{"formula": "InGaZnO4 (amorphous, quench rate = 270 K/ps)", "case": "In atom (bonded to 6 O; 3.54 Å from the defect) at interstitial H (charge -1; as H on metal; nearest metals Ga at 1.7 Å, Zn at 1.8 Å, Zn at 2.6 Å, In at 3.0 Å and Ga at 3.1 Å)", "xc": "HSE06 on r2SCAN geometries", "remark": "such values missed their lab check, which had only other elements; a learned potential made the glass; usually not the lowest form at this charge", "¹¹⁵In NMR quadrupolar coupling parameter C_Q [MHz]": -242}